Calculated properties

amorphous ternary oxide containing indium and zinc in a mole ratio of 1 to 5, Zn atom (bonded to 4 O; 3.34 Å from the defect) at an O vacancy holding two H (charge 0; as two H on metals; the missing O was bonded to 2 In and 2 Zn; nearest metals Zn at 2.1 Å, Zn at 2.1 Å, In at 2.2 Å, In at 2.8 Å and Zn at 3.2 Å) by LAK on r2SCAN geometries (remark: such values missed their lab check; a learned potential made the glass) => ⁶⁷Zn quadrupolar coupling constant C_Q 16.6 MHz
amorphous oxide with a metal composition of In:Ga:Zn = 2:1:3, Zn atom (bonded to 4 O; 3.46 Å from the defect) at an O vacancy holding one H (charge +1; as H on metal; the missing O was bonded to 4 In; nearest metals In at 2.1 Å, In at 2.2 Å, In at 2.4 Å, In at 2.7 Å and Zn at 3.0 Å) by LAK on r2SCAN geometries (remark: such values missed their lab check; a learned potential made the glass) => ⁶⁷Zn quadrupolar coupling constant C_Q -26.1 MHz
amorphous ternary oxide containing gallium and zinc in a mole ratio of 1 to 5, Zn atom (bonded to 5 O; to 4 O without the defect; 2.41 Å from the defect) at interstitial H (charge -1; as a hydroxyl; nearest metals Zn at 2.4 Å, Zn at 2.5 Å, Zn at 2.6 Å, Zn at 2.6 Å and Zn at 2.8 Å) by LAK on r2SCAN geometries (remark: such values missed their lab check; a learned potential made the glass; it may ionize in a larger cell; metals trap two of the electrons, and in HSE06 such forms are almost never as stable as charge +1; includes a lasting rearrangement of the glass) => ⁶⁷Zn quadrupolar coupling constant C_Q -16.3 MHz
amorphous ternary oxide containing indium and zinc in a mole ratio of 1 to 2, Zn atom (bonded to 4 O at 1.95 to 2.02 Å), defect-free, quenched sample 4 by LAK on r2SCAN geometries (remark: such values missed their lab check; a learned potential made the glass) => ⁶⁷Zn quadrupolar coupling constant C_Q -11.6 MHz
amorphous oxide with a metal composition of In:Ga:Zn = 1:3:6, Zn atom (bonded to 4 O; 1.91 Å from the defect) at an O vacancy (charge +2; the missing O was bonded to 2 Ga and 1 Zn; nearest metals Ga at 1.8 Å, Zn at 1.9 Å, Ga at 2.7 Å, In at 3.1 Å and Zn at 3.1 Å) by LAK on r2SCAN geometries (remark: such values missed their lab check; a learned potential made the glass) => ⁶⁷Zn quadrupolar coupling constant C_Q 40.6 MHz
amorphous ternary oxide containing gallium and zinc in a mole ratio of 1 to 2, Zn atom (bonded to 3 O; to 4 O without the defect; 1.85 Å from the defect) at an O vacancy with one H 3.9 Å away (charge -1; as H on metal; the missing O was bonded to 1 Ga and 3 Zn; the metals nearest to the vacant site are Zn at 1.5 Å, Zn at 1.6 Å, Zn at 1.8 Å, Zn at 2.0 Å and Zn at 3.3 Å) by LAK on r2SCAN geometries (remark: such values missed their lab check; a learned potential made the glass; metals trap two of the electrons, and in HSE06 such forms are almost never as stable as charge +1; the sign means little, as η is near 1) => ⁶⁷Zn quadrupolar coupling constant C_Q -19.8 MHz
amorphous ternary oxide containing indium and zinc in a mole ratio of 1 to 1, Zn atom (bonded to 4 O; 3.23 Å from the defect) at an O vacancy with one H 2.2 Å away (charge -1; as H on metal; the missing O was bonded to 2 In and 1 Zn; the metals nearest to the vacant site are In at 1.6 Å, In at 1.8 Å, Zn at 2.3 Å, In at 3.2 Å and In at 3.3 Å) by HSE06 on r2SCAN geometries (remark: such values missed their lab check; a learned potential made the glass; the structure isn't a minimum in HSE06; it may ionize in a larger cell; metals trap two of the electrons, and in HSE06 such forms are almost never as stable as charge +1) => ⁶⁷Zn quadrupolar coupling constant C_Q 29.7 MHz
amorphous ternary oxide containing gallium and zinc in a mole ratio of 1 to 1, Zn atom (bonded to 3 O and 1 H; to 4 O without the defect; 1.75 Å from the defect) at interstitial H (charge -1; as H on metal; nearest metals Ga at 1.6 Å, Zn at 1.7 Å, Zn at 2.7 Å, Ga at 2.7 Å and Ga at 3.2 Å) by r²SCAN (remark: such values missed their lab check; a learned potential made the glass; usually not the lowest form at this charge; includes a lasting rearrangement of the glass) => ⁶⁷Zn quadrupolar coupling constant C_Q 33.1 MHz, electric-field-gradient (EFG) asymmetry η 0.49
amorphous oxide with a metal composition of In:Ga:Zn = 2:1:1, Zn atom (bonded to 4 O; 3.49 Å from the defect) at an O vacancy holding one H (charge -1; as H on metal; the missing O was bonded to 1 In and 2 Ga; nearest metals Ga at 1.9 Å, Ga at 2.0 Å, In at 2.3 Å, In at 3.0 Å and Zn at 3.5 Å) by LAK on r2SCAN geometries (remark: such values missed their lab check; a learned potential made the glass; it may ionize in a larger cell; metals trap two of the electrons, and in HSE06 such forms are almost never as stable as charge +1) => ⁶⁷Zn quadrupolar coupling constant C_Q 35.8 MHz
amorphous ternary oxide containing indium and zinc in a mole ratio of 1 to 3, Zn atom (bonded to 5 O; to 4 O without the defect; 2.64 Å from the defect) at interstitial H (charge -1; as a hydroxyl; nearest metals Zn at 2.2 Å, Zn at 2.4 Å, Zn at 2.5 Å, Zn at 2.5 Å and Zn at 2.6 Å) by HSE06 on r2SCAN geometries (remark: such values missed their lab check; a learned potential made the glass; it may ionize in a larger cell; metals trap two of the electrons, and in HSE06 such forms are almost never as stable as charge +1) => ⁶⁷Zn quadrupolar coupling constant C_Q -25.2 MHz
amorphous In-Ga-Zn oxide (In:Ga:Zn = 2:3:1), Zn atom (bonded to 4 O at 1.89 to 2.14 Å), defect-free, quenched sample 4 by r2SCAN with semicore states (remark: such values missed their lab check; a learned potential made the glass) => ⁶⁷Zn quadrupolar coupling constant C_Q 36.2 MHz
amorphous In-Ga-Zn oxide (In:Ga:Zn = 1:3:2), Zn atom (bonded to 4 O; 2.67 Å from the defect) at an O vacancy with one H 2.1 Å away (charge -1; as H on metal; the missing O was bonded to 1 In, 1 Ga and 1 Zn; the metals nearest to the vacant site are Zn at 1.5 Å, Ga at 1.6 Å, In at 2.4 Å, Ga at 3.1 Å and Zn at 3.3 Å) by r²SCAN (remark: such values missed their lab check; a learned potential made the glass; the structure isn't a minimum in HSE06; metals trap two of the electrons, and in HSE06 such forms are almost never as stable as charge +1) => ⁶⁷Zn quadrupolar coupling constant C_Q -12.0 MHz, electric-field-gradient (EFG) asymmetry η 0.60
amorphous oxide with a metal composition of In:Ga:Zn = 1:1:4, Zn atom (bonded to 5 O; to 4 O without the defect; 2.51 Å from the defect) at interstitial H (charge +1; as a hydroxyl; nearest metals Zn at 2.4 Å, Zn at 2.5 Å, Zn at 2.5 Å, Zn at 2.7 Å and In at 3.2 Å) by LAK on r2SCAN geometries (remark: such values missed their lab check; a learned potential made the glass; the sign means little, as η is near 1) => ⁶⁷Zn quadrupolar coupling constant C_Q 17.9 MHz
amorphous ternary oxide containing gallium and zinc in a mole ratio of 2 to 1, Zn atom (bonded to 4 O; 3.96 Å from the defect) at an O vacancy holding one H (charge -1; as H on metal; the missing O was bonded to 2 Ga and 1 Zn; nearest metals Ga at 1.4 Å, Zn at 1.8 Å, Ga at 2.2 Å, Ga at 3.1 Å and Ga at 3.2 Å) by HSE06 on r2SCAN geometries (remark: such values missed their lab check; a learned potential made the glass; metals trap two of the electrons) => ⁶⁷Zn quadrupolar coupling constant C_Q 14.6 MHz
InGaZnO$_4$ quenched into the amorphous state at 270 K ps⁻¹, Zn atom (bonded to 4 O; 2.34 Å from the defect) at interstitial H (charge -1; as a hydroxyl; nearest metals Zn at 2.3 Å, Zn at 2.4 Å, In at 3.0 Å, Ga at 3.0 Å and In at 3.0 Å) by HSE06 on r2SCAN geometries (remark: such values missed their lab check; a learned potential made the glass; metals trap two of the electrons, and in HSE06 such forms are almost never as stable as charge +1) => ⁶⁷Zn quadrupolar coupling constant C_Q 22.0 MHz
amorphous In-Zn oxide (In:Zn = 2:1), Zn atom (bonded to 4 O; 2.88 Å from the defect) at interstitial H (charge +1; as a hydroxyl; nearest metals Zn at 2.3 Å, Zn at 2.4 Å, In at 2.7 Å, Zn at 2.9 Å and In at 2.9 Å) by r²SCAN (remark: such values missed their lab check; a learned potential made the glass) => ⁶⁷Zn quadrupolar coupling constant C_Q -21.6 MHz, electric-field-gradient (EFG) asymmetry η 0.23